First-principles data

a bilayer of α-In2Se3-type Al2Se3 (fourfold side down) with its upper layer shifted 7/12 of the cell's long diagonal from AbBcA AbBcA stacking, sites lettered from the bottom, anions in capitals, AbBcA BcCaB is at 1/3 by r2SCAN+rVV10 (remark: not checked against measurements; rough, as the gap is nearly or fully closed) → energy relative to AbBcA BcCaB stacking 9.81 meV per unit cell, interlayer spacing between the facing atomic planes 3.440 Å, electrostatic potential step (vacuum above minus below) -3818.6 mV